{"compound": "Sb2Te2Se", "space_group": "Immm", "method": "DFT-LDA", "lowest zone-centre optic mode frequency (negative when imaginary) [1/cm]": 28.25}